| compound | symmetry | functional | calculated band gap [eV] |
|---|---|---|---|
| BaAgSn | Imm2, No. 44 | r2SCAN | 0.00 |